Computed values

r²SCAN+rVV10 run on AlFe₄Ge (C2/m) (remark: 41% if the elements aren't told apart) finished: percentage area of the main crystallographic form in the equilibrium habit = 25 %
r²SCAN+rVV10 run on Zr3TaSi2 (Fmm2) (remark: 58% if the elements aren't told apart) finished: percentage area of the main crystallographic form in the equilibrium habit = 29 %
r²SCAN+rVV10 run on Er₅GaS₄ (I4/m) (remark: 87% if the elements aren't told apart) finished: percentage area of the main crystallographic form in the equilibrium habit = 54 %
r²SCAN+rVV10 run on MgZn2Se3 (Cc) finished: percentage area of the main crystallographic form in the equilibrium habit = 33 %, ECS sphericity = 0.905
r²SCAN+rVV10 run on Cu₂HgSe₂SnTe₂ (C2) (remark: 29% if the elements aren't told apart) finished: percentage area of the main crystallographic form in the equilibrium habit = 18 %
r²SCAN+rVV10 run on Na6ScTa3Si6O24 (P1) (remark: with most of the surface rearranged) finished: percentage area of the main crystallographic form in the equilibrium habit = 27 %
DFT (r2SCAN) run on Al₂Co₅Mn (I4/mmm) (remark: 59% if the elements aren't told apart) finished: percentage area of the main crystallographic form in the equilibrium habit = 37 %
r²SCAN+rVV10 run on Hf₃LiN₄ (I4/mmm) (remark: 97% if the elements aren't told apart) finished: percentage area of the main crystallographic form in the equilibrium habit = 67 %